Simulation summary

- MgCd4Se5 (I-4m2): DFT-PBEsol (remark: doubtful) ⟨ε∞⟩ 7.250, static refractive index n(0) averaged over directions 2.693